{"compound": "amorphous In-Ga mixed oxide with a molar In-to-Ga ratio of 2:1", "system": "O atom (neighbours Ga at 1.90 Å (which has 5 O), Ga at 1.91 Å (4 O), In at 2.25 Å (6 O), In at 2.43 Å (6 O); 3.97 Å from the defect) at an O vacancy (charge +2; the missing O was bonded to 1 In and 2 Ga; nearest metals Ga at 2.1 Å, In at 2.4 Å, Ga at 2.6 Å, In at 3.3 Å and In at 3.3 Å)", "method": "LAK ΔSCF on r2SCAN geometries", "remark": "not checked against measurements; a learned potential made the glass; without the cell's charged background, about 0.2 eV higher per unit of positive charge", "O 1s core-level binding energy shift relative to the O average in the defect-free film [eV]": 0.52}
{"compound": "amorphous In-Ga-Zn-O (In:Ga:Zn = 3:1:2)", "system": "O atom (of a hydroxyl; neighbours Zn at 2.08 Å (which has 4 O), In at 2.24 Å (6 O), In at 2.24 Å (5 O); H at 0.971 Å; 0.97 Å from the defect) at interstitial H (charge -1; as a hydroxyl; nearest metals Zn at 2.4 Å, Zn at 2.4 Å, In at 2.6 Å, In at 2.7 Å and In at 2.9 Å)", "method": "r2SCAN ΔSCF", "remark": "a learned potential made the glass; the structure isn't a minimum in HSE06; it may ionize in a larger cell; metals trap two of the electrons, and in HSE06 such forms are almost never as stable as charge +1; includes a lasting rearrangement of the glass; without the cell's charged background, about 0.2 eV higher per unit of positive charge", "O 1s core-level binding energy shift relative to the O average in the defect-free film [eV]": 1.43}
{"compound": "InGaZnO4 (amorphous, quench rate = 270 K/ps)", "system": "O atom (neighbours Zn at 2.03 Å (which has 5 O), In at 2.05 Å (6 O), In at 2.14 Å (4 O); 3.57 Å from the defect) at an O vacancy holding one H (charge -1; as H on metal; the missing O was bonded to 1 In, 1 Ga and 1 Zn; nearest metals Zn at 1.6 Å, In at 2.0 Å, Ga at 2.5 Å, Zn at 3.1 Å and Zn at 3.5 Å)", "method": "r2SCAN ΔSCF", "remark": "not checked against measurements; a learned potential made the glass; it may ionize in a larger cell; metals trap two of the electrons, and in HSE06 such forms are almost never as stable as charge +1; includes a lasting rearrangement of the glass; without the cell's charged background, about 0.2 eV higher per unit of positive charge", "O 1s core-level binding energy shift relative to the O average in the defect-free film [eV]": -1.50}
{"compound": "4H-SiC(0001), with one H on each top Si atom", "system": "O atom (in OH; bonded to H, and to Si of the surface; donating an H bond to O) of reacted H2O2 (split into OH (with H from the slab, on Si) and H2O (with no bond to the surface)), coverage 1.02 per nm²", "method": "HSE06 ΔSCF on r2SCAN+rVV10 geometries", "remark": "not checked against measurements; other products may be lower", "O 1s CLS vs. gaseous H2O2 (O site bonded to H and O) [eV]": -4.38}
{"compound": "(101) surface of α-cristobalite SiO2 with a single-silanol density of 4.9 nm⁻²", "system": "O atom (in C2H6GaO3; bonded to H and O; accepting 2 H bonds from O, donating an H bond to O) of the adsorbed product of the step O-GaMe2* + O3 → O-GaMe(CH2-OOOH)* (earlier: GaMe3 binds at O-H and loses Me as CH4), surface coverage 0.61 nm⁻²", "method": "PBEsol ΔSCF on r2SCAN+rVV10 geometries", "remark": "not checked against measurements; the product may have lower forms", "chemical shift ΔEb of the oxygen 1s binding energy relative to oxygen bonded to oxygen in O3 vapour [eV]": -3.08}
{"compound": "wurtzite ZnO", "space_group": "P63mc", "system": "Ga on Zn's site, charge +1, atom: O with 1 Ga at 1.87 Å and 3 Zn at 2.03 to 2.04 Å, 1.9 Å from the defect", "method": "PBEsol ΔSCF on r2SCAN geometries", "remark": "such values missed their lab check", "EB(O 1s) − EB(O 1s, perfect crystal) [eV]": 0.96}
{"compound": "amorphous In-Ga-Zn-O (In:Ga:Zn = 4:1:1)", "system": "O atom (neighbours In at 2.17 Å (which has 6 O), In at 2.20 Å (6 O), In at 2.35 Å (6 O), In at 2.36 Å (5 O); 3.47 Å from the defect) at an O vacancy holding one H (charge -1; as H on metal; the missing O was bonded to 4 In; nearest metals In at 1.8 Å, In at 2.0 Å, In at 2.6 Å, In at 2.8 Å and In at 3.4 Å)", "method": "r2SCAN ΔSCF", "remark": "not checked against measurements; a learned potential made the glass; it may ionize in a larger cell; metals trap two of the electrons, and in HSE06 such forms are almost never as stable as charge +1; without the cell's charged background, about 0.2 eV higher per unit of positive charge", "O 1s core-level binding energy shift relative to the O average in the defect-free film [eV]": -0.37}
{"compound": "β-Ga2O3", "space_group": "C2/m", "system": "Cd(Ga), charge -1, on the Ga site with 6 O at 1.94 to 2.07 Å, atom: O with 2 Ga at 1.80 Å and 1 Cd at 2.14 Å, 2.1 Å from the defect", "method": "PBEsol ΔSCF on r2SCAN geometries", "remark": "such values missed their lab check", "ΔEB(O 1s) relative to the same site in the perfect lattice [eV]": -0.91, "O 1s BE shift referenced to the mean over O sites in the pristine host [eV]": -0.80}